Calculated properties

We ran DFT (r2SCAN) on interstitial C in IrO₂ (No. 136) (most stable site, C takes a site of O and pushes that atom out, C next to 1 O, host O displaced off the lattice sites) and found that its shortest carbon-oxygen distance is 1.26 angstrom and its C–vacancy distance (vacancy on the nearest ideal O site) is 0.22 angstrom.